Calculated properties

Calculations on the (10-11) surface of Ta2Nb2C3 [R-3m] (10.7 Å film) with optB88-vdW (remark: doubtful: it includes the strain energy of another functional's geometry) yield a surface energy σ of 3.11 J m⁻².